First-principles data

With PBEsol ΔSCF on HSE06 geometries, we obtain for an In atom (bonded to 2 O at 2.09 to 2.25 Å and 2 P at 2.52 to 2.60 Å; 0.0 Å from the defect's centre; 0.6 Å into the InP from the interface) at an In dangling bond (backed by two P and one O) (charge +1; 0.6 Å into the InP from the interface) in a stack of overlayer of Al2O3 on (001)-oriented InP terminated by indium atoms (remark: atoms' shifts narrowly missed their lab check; one small model of the interface; the defect has rebonded away from its first site) an In 3d core-level shift relative to the same atom in the defect-free structure of 0.83 eV, an initial-state contribution to the In 3d core-level shift relative to the same atom without the defect of 0.89 eV and a final-state (screening) contribution to the In 3d binding energy shift relative to the same atom in the defect-free structure of -0.06 eV.

With LAK ΔSCF on r2SCAN geometries, we obtain for an In atom (with a share of the trapped electrons; neighbours O at 2.19, 2.19, 2.25 and 2.29 Å; nearest metal In at 2.85 Å; 1.97 Å from the defect) at an O vacancy holding one H (charge -1; as H on metal; the missing O was bonded to 2 In and 2 Zn; nearest metals In at 2.0 Å, Zn at 2.0 Å, In at 2.1 Å, Zn at 2.3 Å and Ga at 3.4 Å) in amorphous 2:1:2 indium-gallium-zinc oxide (remark: not checked against measurements; a learned potential made the glass; it may ionize in a larger cell; metals trap two of the electrons, and in HSE06 such forms are almost never as stable as charge +1; without the cell's charged background, about 0.2 eV higher per unit of positive charge) an indium 3d core-level binding energy minus its mean value in the film without defects of -0.47 eV.

With r2SCAN ΔSCF, we obtain for an In atom (neighbours O at 2.09, 2.09, 2.12, 2.18, 2.32 and 2.35 Å; nearest metal Ga at 3.03 Å; 2.92 Å from the defect) at interstitial H (charge +1; as a hydroxyl; nearest metals In at 2.8 Å, In at 2.9 Å, In at 2.9 Å, In at 3.0 Å and In at 3.0 Å) in amorphous 10:1:1 indium-gallium-zinc oxide (remark: not checked against measurements; a learned potential made the glass; includes a lasting rearrangement of the glass; without the cell's charged background, about 0.2 eV higher per unit of positive charge) an indium 3d core-level binding energy minus its mean value in the film without defects of -0.26 eV.

Calculations on an In atom (neighbours O at 2.10, 2.11, 2.16, 2.20, 2.40 and 2.48 Å; nearest metal Ga at 2.86 Å) in amorphous 1:1:4 indium-gallium-zinc oxide (sample 6, generated by quenching, no defect introduced) with HSE06 ΔSCF on r2SCAN geometries (remark: not checked against measurements; a learned potential made the glass) yield an indium 3d core-level binding energy minus its mean value in the film without defects of -0.21 eV.